1. bare, unpassivated (-111) surface of the monoclinic polymorph of HfO2, adsorbed product of the step SiH2(NEt2)2 → SiH2(NEt2)* + NEt2*, coverage 0.76 × 10¹⁴ cm⁻²: r²SCAN on r²SCAN+rVV10 geometries (remark: the product may have lower forms) change in the vacuum energy level from the adsorbate-free to the adsorbate-covered surface -0.76 eV
2. hydroxylated hexagonal La2O3(0001) with a surface OH concentration of 10.0 × 10¹⁴ cm⁻², reacted F2 (split into 2 × F (on La)), coverage 0.83 × 10¹⁴ cm⁻²: r²SCAN on r²SCAN+rVV10 geometries (remark: one of several forms of this termination; the surface is metastable, as it has a lower form; other products may be lower) change in the vacuum energy level from the adsorbate-free to the adsorbate-covered surface 1.00 eV
3. zinc-blende ZnS(110) at 1 ML H2S (one per top Zn), a third of it split into SH and H, adsorbed product of the step S-H* + TiCl4 → S-TiCl3* + HCl, coverage 0.82 × 10¹⁴ cm⁻²: r²SCAN on r²SCAN+rVV10 geometries (remark: the surface is metastable, as it has a lower form; the product may have lower forms) change in the vacuum energy level from the adsorbate-free to the adsorbate-covered surface 0.59 eV
4. (-111)-oriented monoclinic ZrO2 after surface hydroxylation (4.5 × 10¹⁴ OH/cm² in bridging sites), adsorbed product of the step O-Zr(C5H5)(NMe2)2* + O3 → O-Zr(C5H5)(NMe2)(NMeCH2-OOOH)* (earlier: ZrCp(NMe2)3 binds at O-H and loses NMe2 as HNMe2), coverage 0.75 × 10¹⁴ cm⁻²: r²SCAN on r²SCAN+rVV10 geometries (remark: the product may have lower forms) change in the vacuum energy level from the adsorbate-free to the adsorbate-covered surface -0.03 eV
5. hydroxylated wurtzite ZnO(10-10) bearing terminal OH, bridging OH and H2O at 3.0, 3.0 and 3.0 per nm² respectively, reacted EtSH (split into C2H5S (on Zn) and H2O (with OH from the slab, with no bond to the surface)), coverage 0.75 × 10¹⁴ cm⁻²: r²SCAN on r²SCAN+rVV10 geometries (remark: other products may be lower) change in the vacuum energy level from the adsorbate-free to the adsorbate-covered surface 0.20 eV
6. Si(100)-(2×1) with two F atoms per dimer, one at each end, reacted Sn(NMe2)4 (split into C6H18FN3Sn (with F from the slab, with no bond to the surface) and C2H6N (on Si)), coverage 0.85 × 10¹⁴ cm⁻²: r²SCAN on r²SCAN+rVV10 geometries (remark: other products may be lower) change in the vacuum energy level from the adsorbate-free to the adsorbate-covered surface -1.37 eV
7. bare Si0.5Ge0.5(100), with buckled dimers (p(2×2)), intact adsorbed AlMe2Cl, coverage 0.82 per nm²: r²SCAN on r²SCAN+rVV10 geometries (remark: one random arrangement of the alloy; at best metastable, as a reacted form is lower) change in the vacuum energy level from the adsorbate-free to the adsorbate-covered surface -0.08 eV
8. a-InGaZnO4 functionalized with OH at 6.9 groups/nm², adsorbed product of the step O-MoF5* + H2O → O-MoF4(OH)* + HF (earlier: MoF6 binds at O-H and loses F as HF), coverage 0.86 × 10¹⁴ cm⁻²: r²SCAN on r²SCAN+rVV10 geometries (remark: one small patch, and a learned potential made the glass; the surface is metastable, as it has a lower form; the product may have lower forms) change in the vacuum energy level from the adsorbate-free to the adsorbate-covered surface 0.46 eV
9. (101) face of alpha-cristobalite SiO2 carrying 4.9 hydroxyls per square nanometre as single silanols, adsorbed product of the step O-H* + Mn(EtCp)2 → O-Mn(EtCp)* + EtCpH, coverage 0.61 × 10¹⁴ cm⁻²: r²SCAN on r²SCAN+rVV10 geometries (remark: the product may have lower forms) change in the vacuum energy level from the adsorbate-free to the adsorbate-covered surface -0.09 eV
10. hydroxylated alpha-phase Al2O3 (0001) with 15.3 × 10¹⁴ bridging OH groups per cm², intact adsorbed LaCp3, coverage 0.73 × 10¹⁴ cm⁻²: r²SCAN on r²SCAN+rVV10 geometries change in the vacuum energy level from the adsorbate-free to the adsorbate-covered surface 0.69 eV
11. bare (101) surface of anatase TiO2, intact adsorbed SiMe3(NMe2), coverage 0.86 × 10¹⁴ cm⁻²: r²SCAN on r²SCAN+rVV10 geometries change in the vacuum energy level from the adsorbate-free to the adsorbate-covered surface -0.90 eV
12. a-Si2N2O terminated by NH2 (1.7 nm⁻²), OH (3.4 nm⁻²) and NH (3.4 nm⁻²), reacted CF3COOH (inserted into a surface Si-N bond), coverage 0.85 × 10¹⁴ cm⁻²: r²SCAN on r²SCAN+rVV10 geometries (remark: one small patch, and a learned potential made the glass; the surface is metastable, as it has a lower form; other products may be lower) change in the vacuum energy level from the adsorbate-free to the adsorbate-covered surface 0.25 eV